## YSc3O6 (space group P2_1/m, no. 11), missing Sc atom, atomic position 2e: 0.45, 0.25, 0.33
hybrid DFT (HSE06) results
remark: further charges may be stable
transition level above valence band (+1/-1): 0.86 eV
transition level below conduction band (+1/-1): 3.41 eV
transition level above valence band (-1/-2): 1.18 eV
transition level below conduction band (-1/-2): 3.09 eV
transition level above valence band (-2/-3): 1.22 eV
transition level below conduction band (-2/-3): 3.05 eV

## InTe (indium monotelluride) (space group R3m, no. 160), F on the Te site, 3a site at (0, 0, 0.49)
DD-RSH-CAM results
transition level above valence band (+1/-1): 0.48 eV
transition level below conduction band (+1/-1): 0.77 eV

## Sr2CaWO6 (space group P2_1/c, no. 14), Pm on the Ca site
r2SCAN with HSE06 band edges results
remark: further charges may be stable; 4f levels left out
transition level above valence band (+1/0): 4.03 eV
transition level below conduction band (+1/0): 0.59 eV

## zincblende indium arsenide, Bi on the In site
r2SCAN+rVV10 with HSE06 band edges results
remark: further charges may be stable
transition level above valence band (+2/+1): 0.03 eV
transition level below conduction band (+2/+1): 0.39 eV